Calculated properties

At the r2SCAN meta-GGA level, dissolved Ru in NbC [Fm-3m] (Δμ<sub>i</sub> ≤ 0 and vacancy E<sub>f</sub> ≥ 0 as the only bounds on the rich limits, no limits from other compounds) (remark: this method missed its lab check; this route is in doubt) shows an activation energy for Nb-vacancy-mediated diffusion at equilibrium under Nb-rich conditions, referenced to the most stable site of 7.14 eV, a Nb-rich equilibrium activation enthalpy of diffusion via V_C, with its most stable site as the zero of energy of 5.36 eV, a C-rich equilibrium activation enthalpy of diffusion via V_Nb, with its most stable site as the zero of energy of 7.08 eV and an activation energy for C-vacancy-mediated diffusion at equilibrium under C-rich conditions, referenced to the most stable site of 5.54 eV.

According to r2SCAN meta-GGA, dissolved Ag in Nb<sub>2</sub>N [P-31m] (Δμ<sub>i</sub> ≤ 0 and vacancy E<sub>f</sub> ≥ 0 as the only bounds on the rich limits, no limits from other compounds) (remark: this method missed its lab check) has an activation energy for Nb-vacancy-mediated diffusion at equilibrium under Nb-rich conditions, referenced to the most stable site of 5.97 eV and a N-rich equilibrium activation enthalpy of diffusion via V_Nb, with its most stable site as the zero of energy of 4.39 eV.